Calculated properties

compound & symmetry & functional & calculated band gap [eV] \\
\hline
tetragonal MgIn2SnS4 & I-42m, no. 121 & DD-RSH-CAM & 0.79 \\
hexagonal NbHfS4 & P-6m2, no. 187 & LDA & 0.00 \\